Calculated properties

DFT (PBE) predicts that PdAu3Sn in P3m1 (-2.25% biaxial strain in the (0001) plane) has an atomic volume of 20.0 Å3/atom.

PET-OMat-S (machine-learned potential) gives trigonal Co7Ge2Si2 in P3m1, no. 156 (-1% biaxial strain in the (10-10) plane) an atomic volume of 11.8 Å3/atom.